First-principles data

Compound  Symmetry  System  Method  Electronic DOS in a window of about ±0.2 eV centered on the Fermi energy [states/eV per atom]  Spin polarisation of the electronic states near the Fermi level [%]  max. atomic spin moment m_s [Bohr magnetons]
Pd2Ni5  C2/m  spins ferromagnetic  DFT (r2SCAN)  1.251  -81.46  0.837